Simulation summary

tetragonal zirconium titanium niobium nitride ZrTi2Nb2N5 (space group I4mm), (110) slab, 8.7 Å film | HSEsol | electronic density of states near the Fermi level (within about 0.2 eV): 0.284 states/eV per atom
Fe4Ir, (110) film, about 9 Å thick ({310} on the underlying cubic axes) | DFT-r2SCAN | electronic density of states near the Fermi level (within about 0.2 eV): 0.554 states/eV per atom | spin polarization near the Fermi level: -38.95 % | largest on-site spin moment: 3.288 μ_B
La4YCu5 (space group P4/mmm), (110) surface, 5.0 Å film | DFT-PBEsol | electronic density of states near the Fermi level (within about 0.2 eV): 1.385 states/eV per atom
full-Heusler SnPd2Sc | DFT (LDA) | electronic density of states near the Fermi level (within about 0.2 eV): 0.502 states/eV per atom | average band velocity magnitude at EF: 4.848 10⁵ m/s
cubic Au-Bi compound AuBi (space group Fm-3m), (110) slab, 18.6 Å film | WC | electronic density of states near the Fermi level (within about 0.2 eV): 0.502 states/eV per atom
MgInAl (space group P4/nmm), (100) surface, 7.7 Å film | DFT-HSE06 (remark: doubtful) | electronic density of states near the Fermi level (within about 0.2 eV): 0.414 states/eV per atom
monoclinic Ga-Al compound Ga5Al7 (space group C2/m), (100) slab, 13.1 Å film | OFR2 (remark: doubtful) | electronic density of states near the Fermi level (within about 0.2 eV): 0.360 states/eV per atom
kotulskite (PdTe) (space group P63/mmc), (11-20) surface, 12.5 Å film | r2SCAN+rVV10 | electronic density of states near the Fermi level (within about 0.2 eV): 0.459 states/eV per atom
SrCo2Sb2 (space group I4/mmm), (101) surface, 12.0 Å film | r2SCAN+rVV10 | electronic density of states near the Fermi level (within about 0.2 eV): 0.485 states/eV per atom | spin polarization near the Fermi level: -0.22 % | largest on-site spin moment: 1.791 μ_B
monoclinic Hf4NO (space group P2_1/c), (001) slab, 14.0 Å film | DFT-PBEsol | electronic density of states near the Fermi level (within about 0.2 eV): 0.798 states/eV per atom
tetragonal Mg-Sc-Zn compound Mg4ScZn5 (space group P4/mmm), (110) slab, 6.9 Å film | DFT-HSE06 (remark: doubtful: the cells may differ in a second way, such as a distortion that only some of them made, so their differences needn't come from the stated change) | electronic density of states near the Fermi level (within about 0.2 eV): 0.426 states/eV per atom
hexagonal Mg-Rh-Pt-In compound Mg3RhPt2In3 (space group P-62m) | DFT-HSE06 | electronic density of states near the Fermi level (within about 0.2 eV): 0.401 states/eV per atom
orthorhombic Sr-Pd-Ni-Al compound SrPdNiAl5 (space group Imm2) | DFT-r2SCAN | electronic density of states near the Fermi level (within about 0.2 eV): 0.310 states/eV per atom
Ti2VFe (space group P4/mmm), (110) surface, 8.3 Å film | DFT-r2SCAN | electronic density of states near the Fermi level (within about 0.2 eV): 0.989 states/eV per atom
monoclinic Ta-Pt-Pd compound Ta2PtPd4 (space group C2/m) | DFT-r2SCAN | electronic density of states near the Fermi level (within about 0.2 eV): 0.481 states/eV per atom
monoclinic Ga3InN2As2 (space group Cm) | DFT-r2SCAN | electronic density of states near the Fermi level (within about 0.2 eV): 0.159 states/eV per atom
orthorhombic Pd-Sn compound Pd4Sn (space group Fdd2), (100) slab, 4.8 Å film | DFT-r2SCAN (remark: doubtful: the cells may differ in a second way, such as a distortion that only some of them made, so their differences needn't come from the stated change) | electronic density of states near the Fermi level (within about 0.2 eV): 0.641 states/eV per atom
monoclinic tin bismuth selenide SnBiSe3 (space group P2_1/m) | r2SCAN+D3(BJ)+SOC | electronic density of states near the Fermi level (within about 0.2 eV): 0.371 states/eV per atom
hexagonal titanium niobium nitride TiNb2N3 (space group P-6m2) | DFT-PBEsol | electronic density of states near the Fermi level (within about 0.2 eV): 0.407 states/eV per atom | G_Hill: 200.9 GPa | aggregate Young's modulus Y (VRH): 496.9 GPa | C11: 576.2 GPa | C12: 193.6 GPa | C13: 126.3 GPa
tetragonal Mg-Co-Sn compound MgCo4Sn6 (space group I-42m), (001) slab, 9.3 Å film | DFT-PBEsol | electronic density of states near the Fermi level (within about 0.2 eV): 0.489 states/eV per atom
MnTa2S6 (space group C2/m), sheet, 2 layers | rVV10 | electronic density of states near the Fermi level (within about 0.2 eV): 0.279 states/eV per atom | spin polarization near the Fermi level: -63.98 % | largest on-site spin moment: 1.447 μ_B
hexagonal tantalum tungsten germanide TaWGe (space group P-62m), (10-10) slab, 12.2 Å film | DFT-r2SCAN | electronic density of states near the Fermi level (within about 0.2 eV): 0.504 states/eV per atom
tetragonal Fe-Co-Pt compound Fe2CoPt (space group I-4m2) | BEEF-vdW | electronic density of states near the Fermi level (within about 0.2 eV): 0.872 states/eV per atom | average band velocity magnitude at EF: 2.998 10⁵ m/s | spin polarization near the Fermi level: -58.17 % | largest on-site spin moment: 2.709 μ_B
hexagonal scandium vanadium boride ScVB4 (space group P6/mmm), (11-20) slab, 9.1 Å film | DFT-r2SCAN | electronic density of states near the Fermi level (within about 0.2 eV): 0.291 states/eV per atom